Computed values

AgPt14Sb in No. 65 by r2SCAN => Bader volume averaged over Pt sites 16.1 Å^3, Bader volume averaged over Ag sites 13.7 Å^3, Bader volume averaged over Sb sites 14.9 Å^3
AuRh5Mg2B2 in No. 127 by r2SCAN => Bader volume averaged over Mg sites 5.6 Å^3, Bader volume averaged over Rh sites 18.2 Å^3, Bader volume averaged over Au sites 17.8 Å^3, Bader volume averaged over B sites 7.1 Å^3
Al4AuCu3La2 in No. 115 by r2SCAN => Bader volume averaged over La sites 22.2 Å^3, Bader volume averaged over Cu sites 23.1 Å^3, Bader volume averaged over Au sites 29.3 Å^3, Bader volume averaged over Al sites 12.3 Å^3
Bi2Pd3S2 in No. 199 by r2SCAN => Bader volume averaged over Pd sites 18.1 Å^3, Bader volume averaged over Bi sites 25.1 Å^3, Bader volume averaged over S sites 21.6 Å^3
AlScGe in No. 63 by r2SCAN => Bader volume averaged over Sc sites 11.8 Å^3, Bader volume averaged over Al sites 13.6 Å^3, Bader volume averaged over Ge sites 28.3 Å^3
NaAlC2N4 in No. 60 by r2SCAN => Bader volume averaged over Na sites 8.1 Å^3, Bader volume averaged over Al sites 3.5 Å^3, Bader volume averaged over C sites 6.2 Å^3, Bader volume averaged over N sites 15.7 Å^3
vanadium dioxide (VO2) in No. 9 by r2SCAN+U => Bader volume averaged over V sites 7.1 Å^3, Bader volume averaged over O sites 13.5 Å^3
AuPdSc in No. 107 by r2SCAN => Bader volume averaged over Sc sites 10.3 Å^3, Bader volume averaged over Pd sites 19.9 Å^3, Bader volume averaged over Au sites 22.5 Å^3